Computed values

4H-SiC [P63mc], Ti on Si's site next to interstitial O, 4H polytype, charge +1, spin 1/2, on the quasi-cubic site of Si, about Cs symmetry, nucleus: Ti with 1 O at 1.93 Å and 5 C at 1.97 to 2.83 Å, part of the defect, 2.35 Å from the atom with the most spin | HSE (remark: transition-metal guests' couplings missed their lab check; much of the isotropic part may be the PAW potential's error; the orbital term is left out, and may be large) | smallest-magnitude principal value of the ⁴⁷Ti hyperfine tensor 7.78 MHz | intermediate-magnitude principal value of the ⁴⁷Ti hyperfine tensor 11.5 MHz | ⁴⁷Ti principal hyperfine coupling constant (largest in magnitude) 17.1 MHz | core contribution to A_iso(⁴⁷Ti) 6.57 MHz